First-principles data

Nb10Pb7 (P-31m) was studied in r2SCAN, where its E_f equals 0.22 eV per atom.
Within LAK, B3N (Cmmm) (remark: doubtful: it includes the strain energy of another functional's geometry) is found to have an E_f of 0.49 eV per atom.
Within SevenNet-l3i5 (machine-learned potential), BaAg2SnTeS2Se (P1) is found to have an E_f of -0.70 eV per atom.
Within PBEsol, Sc3Te4 (C2/m) is found to have an E_f of -1.25 eV per atom.